Simulation summary

Task: estimate the DFT (r2SCAN) result for cubic ordered Cd0.75Zn0.25S (P-43m).
Answer: compression modulus 64 GPa

Task: estimate the r2SCAN+rVV10 result for orthorhombic CdCs2Sb2Sr (Pmc2_1).
Answer: compression modulus 23 GPa

Task: estimate the r2SCAN+U result for CoGaWO6 (P42nm).
Answer: compression modulus 242 GPa

Q: What does DFT (r2SCAN) give for Ca2In3Si2 (C2/m)?
A: The compression modulus is 49 GPa.

Task: estimate the DFT (r2SCAN) result for cubic K4Np3O12Pb (Im-3m).
Answer: compression modulus 104 GPa

Task: estimate the r2SCAN+rVV10 result for orthorhombic P4Sr5 (Cmce).
Answer: compression modulus 47 GPa

Q: What does DFT (r2SCAN) give for orthorhombic AlGa2Hf3Ir2Ni (Amm2)?
A: The compression modulus is 180 GPa.

Task: estimate the DFT (r2SCAN) result for V2CoPd (P4/mmm).
Answer: compression modulus 172 GPa

Q: What does DFT (r2SCAN) give for FePdGa2 (P4/mmm)?
A: The compression modulus is 139 GPa.

Task: estimate the r2SCAN+U result for trigonal CrKO8S2 (P-3).
Answer: compression modulus 30 GPa

Task: estimate the DFT (r2SCAN) result for monoclinic Ba2InPd2 (C2/c).
Answer: compression modulus 46 GPa

Task: estimate the DFT (r2SCAN) result for hexagonal Ir3LaZn2 (P6/mmm).
Answer: compression modulus 178 GPa